When orthorhombic CoCu3Pt2 [Pmmm, no. 47] (biaxially strained by +1.5% in the (001) plane, cell otherwise fixed) is calculated with PBEsol, the net moment is 0.40 μB per atom. When monoclinic Cr3Pd7 [C2/m, no. 12] (AFM, alternating (010) planes) is calculated with PBEsol, the net moment is 0.00 μB per atom.